Computed values

Compound & System & Method & Remark & Log10 of the zero-point-corrected forward rate per second (at 125 °C) & Log10 of the zero-point-corrected forward rate per second (at 400 °C) \\
\hline
vacant O site near the boundary between Al$_2$O$_3$ and Al$_{0.25}$Ga$_{0.75}$N(0001) & 1.1 Å into the amorphous Al2O3 from interface 1, the Ga face, (0001), of Al0.25Ga0.75N against Al2O3, total charge +1, reaction: H in the O vacancy → the vacancy + H on a nearby anion & HSE06 + transition-state theory with a kT/h prefactor & one path at one site in one model; not checked against measurements & -17.5 & -4.8 \\